According to r²SCAN, diterbium trioxide (Ia-3, cubic) has an electron effective mass of 0.52 electron masses. At the r2SCAN+rVV10 level, CuC10N2H6I4Cl2 (P-1, triclinic) shows an electron effective mass of 8.30 electron masses.